Calculated properties

Compound & Symmetry & Case & Functional & Result \\
\hline
ordered Mg0.25Zn0.75Se & No. 215 & Re substitutional on Mg, alloy with ordered site occupancies & HSE06 & Re–Se nearest-neighbour bond length for charge +3 2.36 Å; displacement of Re from the lattice site in charge state +3 0.03 Å; Re–Se nearest-neighbour bond length for charge +2 2.38 Å; displacement of Re from the lattice site in charge state +2 0.01 Å; Re–Se nearest-neighbour bond length for charge +1 2.41 Å; displacement of Re from the lattice site in charge state +1 0.00 Å \\
zinc selenide & - & Re substitutional on Zn & DD-RSH-CAM & Re–Se nearest-neighbour bond length for charge 0 2.55 Å; displacement of Re from the lattice site in charge state 0 0.02 Å \\